When Cs2CdO2 (I4/mmm) is calculated with M11, the calculated band-gap energy is 7.77 eV.

When GaN is calculated with PBEsol on HSE06 bands+SOC, the orientation-averaged electron mobility at room temperature is 1749 cm2/V·s, the μe in the basal plane at room temperature is 1802 cm2/V·s, the electron mobility (∥ c, 300 K) is 1645 cm2/V·s, the average electron mobility in the strained plane at room temperature is 1723 cm2/V·s, the μe at room temperature (⊥ strained plane) is 1802 cm2/V·s and the directionally averaged hole mobility at room temperature is 62.37 cm2/V·s. Experimentally, it has an electron mobility of 1250 cm²/(V s) (wurtzite, 298 K), an electron mobility of 1000 cm²/(V s) (wurtzite), an electron mobility of 1250 cm²/(V s) (wurtzite, bulk) and a hole mobility of 30 cm²/(V s) (wurtzite).